Calculated properties

1. an adlayer of CH3C on Mo(321), 1.11 nm² cell: optB88-vdW//rev-vdW-DF2 (remark: a forced packing, past saturation) mean energy of formation per adsorbate from CH4(g) and H2(g) at 13.5 per nm² 2.34 eV
2. amorphous Al2O3 with 7.2 OH per 100 Å² of surface, reaction O-[C3H9Si]* + HfCl4 → O-HfCl3* + [C3H9Si]Cl at a full inhibitor layer of (dimethylamino)trimethylsilane (bound by SiMe3(NMe2) + H* → SiC3H9* + C2H7N; 2.7 per nm²), less one molecule per cell,, 1.11 nm² surface unit cell, gas-phase pressure of 10 Pa: transition-state theory on rev-vdW-DF2//r2SCAN+rVV10 (remark: not checked against measurements; one patch of a glass that a learned potential made; the slab has a lower form; with estimated vibrations) log10(k/s⁻¹) from the adsorbed state at 250 °C -3.6
3. a-InGaZnO (In:Ga:Zn = 5:1:6), O atom (bonded to 2 In, 1 Ga and 1 Zn; 3.20 Å from the defect) at interstitial H (charge -1; as a hydroxyl; nearest metals Zn at 2.3 Å, Zn at 2.4 Å, In at 2.7 Å, In at 2.7 Å and In at 3.1 Å): r2SCAN (remark: such values missed their lab check; a learned potential made the glass; metals trap two of the electrons, and in HSE06 such forms are almost never as stable as charge +1; includes a lasting rearrangement of the glass; the sign means little, as η is near 1) nuclear quadrupole coupling constant C_Q of ¹⁷O -2.70 MHz, quadrupole asymmetry parameter η 0.93
4. the reaction SiBrCl* → SiBr* + Cl* on Si-terminated hexagonal MoSi2(10-11): rev-vdW-DF2 Cl–Si distance in the transition state, breaking bond 2.31 Å, TS imaginary mode frequency with a frozen slab (absolute value) 27 cm⁻¹, net atomic Bader charges summed over the adsorbate in the transition state -0.42 e, zero-point energy correction to the forward activation energy -0.01 eV
5. bare (111) face of copper, reaction Hf(NMe2)4 → C8H23HfN4* + H* (by C-H scission; Hf(NMe2)4 = tetrakis(dimethylamido)hafnium) at a full inhibitor layer of (dimethylamino)dimethyl(octyl)silane (bound by SiMe2(nOct)(NMe2) → SiC12H28N* + ½ H2; 1.3 per nm²), slab cell with a surface area of 1.48 nm²: rev-vdW-DF2//r2SCAN+rVV10 (remark: not checked against measurements; the inhibitors move aside, over an unknown barrier) adsorbed-product state energy with respect to the isolated reactants 0.80 eV
6. the reaction CHNH* → HCN* + H* on Al-terminated θ-CuAl2(001): rev-vdW-DF2 (remark: this method missed its lab check) intrinsic activation energy of the surface step, from the adsorbed reactant 1.65 eV
7. solid Zr(C7H13N2)2(NEt2)2 (C7H13N2 has SMILES CN=C(C)C=C(C)[N-]C), molecular crystal, sp. gr. P21/c, Z(primitive) = 4: rev-vdW-DF2 (remark: this method missed its lab check on differences between like compounds; this functional's sublimation energies depend on the pseudopotentials) static sublimation energy without vibrational contributions 149.2 kJ mol⁻¹, enthalpy of sublimation at 298 K, estimated as the static sublimation energy minus 2RT 144.3 kJ mol⁻¹, intermolecular cohesive energy (molecules fixed in their crystal conformation) 153.9 kJ mol⁻¹, conformational energy change from the in-crystal to the relaxed gas-phase geometry -4.7 kJ mol⁻¹
8. cubic Al (aluminum) in Fm-3m, free-standing wire, 1.28 nm across and running along [110],, 23 atoms per period: RPBE on rescaled r2SCAN geometries N(E_F) 0.543 states/(eV atom)
9. Ni(acac)2 adsorbed on Al/Ni-terminated NiAl(110), acac: acetylacetonate: optB88-vdW//rev-vdW-DF2 (remark: the same calculation in rev-vdW-DF2 missed its lab check) ΔE_ads (negative for stable adsorption) -2.03 eV, formation energy w.r.t. Ni(s) + CH4(g) + H2O(g) + H2(g) 8.75 eV
10. tetragonal IrO2 (iridium oxide) in P4_2/mnm, (101) surface orientation, [010] transport direction, no grain boundaries, purely diffuse surface scattering: r2SCAN + a Boltzmann size-effect model (remark: not checked against measurements; its bulk resistivity comes from a calculation that missed its lab check) 295 K resistivity of a square nanowire, 5 nm × 5 nm cross-section 25.8 μΩ cm, 295 K resistivity of a square nanowire, 10 nm × 10 nm cross-section 16.7 μΩ cm, 295 K resistivity of a square nanowire, 20 nm × 20 nm cross-section 11.9 μΩ cm
11. thermal ALD of Rh on Rh(111) using sequential pulses of Rh(hfac)(CO)2, O2 and CH3OH, doses: 10 Pa for 2 s then 100 Pa for 10 s then 100 Pa for 10 s, with 5 s purges, hfac: hexafluoroacetylacetonate: a mean-field microkinetic model on r2SCAN+rVV10//rev-vdW-DF2 (worse than guessing on published processes) (remark: this model missed its lab check; the model has no sink for the precursor's carbon, so any that stays limits growth; the slab's lower magnetic state isn't used; no growth of Rh, with solid C favoured; that may be false, as this functional puts deposition too far uphill; not yet steady) net Rh loading per cycle at T = 100 °C 0.00 atoms/nm²
12. neutral Ti atom interacting with a neutral Ba atom in vacuum, unrestricted formalism, lowest electronic state obtained: scalar-relativistic r2SCAN net number of unpaired spins at a separation of 0.8 Å 0.00, net number of unpaired spins at a separation of 0.9 Å 0.00, net number of unpaired spins at a separation of 1 Å 2, net number of unpaired spins at a separation of 1.1 Å 2, net number of unpaired spins at a separation of 1.2 Å 4, net number of unpaired spins at a separation of 1.3 Å 4
13. methylated amorphous SiO2 with 2.8 Si-CH3/nm² and 1.4 OH/nm² (model of SiOCH), HfCl4 adsorbed on a full inhibitor layer of bis(dimethylamino)dimethylsilane (bound by SiMe2(NMe2)2 + H* → SiC4H12N* + C2H7N; 0.7 per nm²), slab cell with a surface area of 1.45 nm²: transition-state theory on ωB97M-V//r2SCAN+rVV10 (remark: not checked against measurements; one patch of a glass that a learned potential made; the slab may have a lower form; with estimated vibrations) molecular desorption activation energy from the local Arrhenius slope at 250 °C 0.42 eV, lg(k_des/s⁻¹), molecular desorption, T = 150 °C 11.4, lg(k_des/s⁻¹), molecular desorption, T = 250 °C 12.4, lg(k_des/s⁻¹), molecular desorption, T = 350 °C 13.0
14. monoclinic hafnium oxide in P2_1/c, Ir substituting for Hf, total magnetic moment 1 μB for q = -4 and 0 μB for q = -5, metastable configuration at q = -5: HSE06 (remark: one charge is never the lowest (negative U); an unsure charge correction; such barriers missed their lab check, and real ones can be far lower) ΔE_b for electron capture, q = -4 (classical, from potential energy curves along the configuration coordinate) 0.13 eV, Marcus barrier for electron capture in charge state -4 0.13 eV
15. amorphous In-Ga-Zn oxide (In:Ga:Zn = 2:2:1), O atom (neighbours In at 2.09 Å (which has 5 O), In at 2.10 Å (6 O), In at 2.10 Å (3 O); 3.03 Å from the defect) at interstitial H (charge -1; as H on metal; nearest metals In at 1.7 Å, In at 3.1 Å, In at 3.2 Å, Ga at 3.4 Å and Ga at 3.5 Å): r2SCAN (remark: not checked against measurements; a learned potential made the glass; usually not the lowest form at this charge; includes a lasting rearrangement of the glass; without the cell's charged background, about 0.2 eV higher per unit of positive charge; with the core hole its sign may differ) initial-state O 1s core-level shift (CLS) from the mean O binding energy in the defect-free film -0.82 eV, O 1s binding energy shift without final-state effects, relative to the same atom in the absence of the defect -0.29 eV
16. KB6 in Pm-3m, r2SCAN structure: PBEsol + Boltzmann transport with a constant mean free path (remark: the same calculation in r2SCAN missed its lab check) apparent carrier density 1/(e·abs(⟨R_H⟩)) at 295 K 1.64 ×10²² cm⁻³, Hall mobility per nm of mean free path at 295 K 2.23 cm²/(V s)